Computed values

titanium platinum antimonide Ti<sub>3</sub>Pt<sub>4</sub>Sb<sub>4</sub> (I-42m, tetragonal) | r2SCAN meta-GGA | calculated band gap 0.9 eV